DFT results

BaSrO₄ in #65 | BEEF-vdW (remark: doubtful) | electron effective mass 1.11 m_e
BeCdO2 in I-42d, at 3 GPa | N12-SX | theoretical band gap 3.04 eV
OsGa₃ in #136 | N12 | volume 17.4 Å³/atom
Nb₅Cr in #65, -2.4% biaxial strain in the (010) plane | DFT (PBEsol) | lowest optical phonon at the zone centre (negative if imaginary) 120.2 cm⁻¹
In5P3As2 in Imm2 | DFT (PBEsol) | lowest optical phonon at the zone centre (negative if imaginary) 45.76 cm⁻¹ | mean lattice thermal conductivity at 300 K 26.12 W/(m K) | mean lattice thermal conductivity at 300 K with a single isotope of each element 26.19 W/(m K)
ScHfIrPd in #216 | MACE-MPA-0 (machine-learned potential) | volume 17.7 Å³/atom
AgZr in #164 | DFT (r2SCAN) | density of states within about 0.2 eV of the Fermi level 0.770 states/eV per atom | Drude plasma energy (mean over directions) 4.003 eV | Drude plasma energy (in the basal plane) 4.288 eV | Drude plasma energy (along c) 3.361 eV | resistivity times mean free path, ρλ (mean over directions) 15.40 10⁻¹⁶ Ω m² | resistivity times mean free path, ρλ (in the basal plane) 12.86 10⁻¹⁶ Ω m²
PbCdSnSe₃ in #156, on the lattice of PbCdSnS3 | WC | density of states within about 0.2 eV of the Fermi level 0.029 states/eV per atom
Cu₂InGaO₄ in #51 | r²SCAN+D3(BJ)-ATM (remark: doubtful) | hole mass (harmonic mean over directions) 2.973 m_e
Ta₅Fe in #123, +1.2% biaxial strain in the (100) plane | PET-OMat-S (machine-learned potential) | energy relative to the unstrained cell 3.003 meV/atom | mean in-plane stress, positive in tension 2.325 GPa
LaLuTa₂O₈ in #5 | DFT (LDA) | hole mass (harmonic mean over directions) 1.868 m_e
InAl₃Sb₄ in #25, +1.6% uniaxial strain along [100] | DFT (LDA) | energy relative to the unstrained cell 1.716 meV/atom | uniaxial stress, positive in tension 1.153 GPa